## beta-Cu₃Ti
AM05 results
mean density of states in a window of roughly ±0.4 eV centred on EF: 0.600 states/eV per atom

## Cd₂TaN₃ in #36
PET-OMAD-S (machine-learned potential) results
VRH shear modulus G: 38.16 GPa
Young's modulus E in the Hill approximation: 104.2 GPa
highest zone-center phonon frequency of the computed cell: 849.6 cm⁻¹
Poisson's ratio νH in the Hill approximation: 0.365
longitudinal wave velocity of the polycrystalline aggregate: 4.682 km s⁻¹
vt (polycrystal): 2.159 km s⁻¹

## ScCoBC in #25, 1 + 1 superlattice
MACE-MPA-0 (machine-learned potential) results
compression modulus: 135 GPa

## Ti₆ZnSn in #123, 1 + 1 superlattice
hybrid DFT (HSE06) results
computed band gap Eg: 0.00 eV

## HfFeAg₄ in #216
hybrid DFT (HSE06) results
enthalpy of formation: 0.37 eV atom⁻¹

## Ca₂In₂S₅, two-dimensional (2D) nanosheet, two layers, parallel, S over S
HSE06+D3 results
CBM depth below vacuum: 4.39 eV

## CsRbC2N2 in Pm, 1 + 1 superlattice
DFT (PBEsol) results
enthalpy of formation: -0.22 eV atom⁻¹

## AgCuAuInBi₂ in #6, 2 + 2 superlattice
DFT (r2SCAN) results
mean density of states in a window of roughly ±0.4 eV centred on EF: 0.359 states/eV per atom